First-principles data

Crystal  Case  Theory  Remark  Desorption energy E_des of the volatile product [eV]
silicon (100) surface in the 2×1 reconstruction with one hydrogen atom at each end of every dimer  etch step (*Si)2(*SiH)Si• + Cl2(g) → (*Si)2(*SiH)SiCl + Cl(g) (the dangling bond taking Cl from Cl2), 1.18 nm² surface cell  RPBE//r2SCAN+rVV10  not checked against measurements; other bonds change too  1.34
β-Si3N4(0001) with 6.0 NH and 6.0 Si-H per nm²  etch step (*N)2(*NH)SiH + HF(g) + H2O(g) → (*N)(*NH)SiHF + *NH + H2O(g) (HF breaking the Si-N back bond (to *N), with H2O as the proton's relay), 1.50 nm² surface cell  HSE06-D3(BJ)//r2SCAN+rVV10 with a ωB97M-V cluster correction  not checked against measurements; a better way to the gas may need less  0.31